uncovered (110) face of molybdenum, surface Mo atom (bonded to 10 Mo, and to F of the adsorbate; level with the adsorbate-free surface's top heavy atom; one of 6 alike) beside reacted NF3 (split into N (on Mo) and 3 × F (on Mo)), adsorption density 0.89 nm⁻²
functional: r2SCAN ΔSCF on r2SCAN+rVV10 geometries
remark: its lab check passed, but had no case like this; other products may be lower
Fermi-referenced Mo 3d5/2 XPS binding energy calibrated to a single measured peak: 227.83 eV
XPS chemical shift of Mo 3d5/2 from the substrate component: -0.07 eV
Mo 3d5/2 XPS shift due to initial-state effects, measured from the substrate's own peak: 0.05 eV
Mo 3d5/2 XPS shift due to final-state effects, measured from the substrate's own peak: -0.12 eV